Calculated properties

| formula | space group | case | functional | remark | result |
|---|---|---|---|---|---|
| fluorinated rutile SnO2(110) (9.3 F/nm²) | - | reaction SnCl* + F* + SiCl4(g) → SnCl2* + SiFCl3(g) at a top Sn atom (originally bonded to 5 O and 1 F), 1.29 nm² cell | r²SCAN+rVV10 | not checked against measurements; a state may be metastable; sensitive to the slab's thickness | energy change on ligand uptake 1.97 eV |
| dissociative ionization of gas-phase ZnHI by electron impact to give ZnH⁺ + I + 2e⁻ | - | - | PBE0-D3(BJ)//ωB97X-D3(BJ) | not checked against measurements | 0 K thermochemical threshold energy 11.33 eV |
| Pca2₁ HfO2 with 6.25% Pr on cation sites, compensated by vacancies on 1.56% of O sites | - | stress-free, one quasi-random Hf30Pr2O63 cell | LDA | - | average clamped static dielectric constant 21.8; long-axis (a) static dielectric constant, strain-clamped 19.5; ε_b at fixed strain (static) 23.5; static dielectric constant along the polar c axis at fixed strain 22.5 |
| OH-terminated amorphous HfO2 (6.7 OH nm⁻²) | - | tetrakis(dimethylamido)hafnium adsorbed on a full inhibitor layer of methoxytrimethylsilane (bound by SiMe3(OMe) + H* → SiC3H9* + CH4O; 2.5 per nm²), 1.19 nm² cell | transition-state theory on optB88-vdW//r²SCAN+rVV10 | not checked against measurements; one patch of a glass that a learned potential made; with estimated vibrations | Arrhenius activation energy for molecular desorption (250 °C) 1.05 eV; log10 of the first-order rate constant for molecular desorption in s⁻¹ at 150 °C 6.5; log10 of the first-order rate constant for molecular desorption in s⁻¹ at 250 °C 9.0; log10 of the first-order rate constant for molecular desorption in s⁻¹ at 350 °C 10.6 |
| CoSi2 | Fm-3m | Ag on Co's site | r2SCAN | not checked against measurements | solution energy of Ag relative to bulk Ag and bulk Co 2.85 eV |
| amorphous InGaZnO_x (In/Ga/Zn molar ratio 1/3/6) | - | Zn atom (bonded to 4 O; 3.69 Å from the defect) at an O vacancy holding one H (charge -1; as H on metal; the missing O was bonded to 1 In, 2 Ga and 1 Zn; nearest metals Ga at 1.7 Å, Ga at 1.7 Å, Zn at 1.9 Å, In at 2.6 Å and Ga at 3.2 Å) | r2SCAN | such values missed their lab check; a learned potential made the glass; metals trap two of the electrons, and in HSE06 such forms are almost never as stable as charge +1 | ⁶⁷Zn quadrupolar coupling constant C_Q 20.2 MHz; η_Q 0.56 |
| gas-phase reaction Zr(CH3)2Cp2 → Zr(CH2)Cp2 + CH4 | - | - | PBE0-D3(BJ) | not checked against measurements | ΔH_rxn at 298 K 149.0 kJ mol⁻¹; entropy change on reaction at a temperature of 298 K and a pressure of 1 bar 138 J/(mol K) |
| the reaction CH3CH(CH3)CH3* → CH3C(CH3)CH3* + H* on Ru(10-15) | - | - | harmonic transition-state theory on RPBE//rev-vdW-DF2 | the reactant is unbound in this method, so this means little | log10 of the forward rate constant in s⁻¹ at 200 °C 6.1; log10 of the forward rate constant in s⁻¹ at 300 °C 7.3; log10 of the forward rate constant in s⁻¹ at 400 °C 8.1 |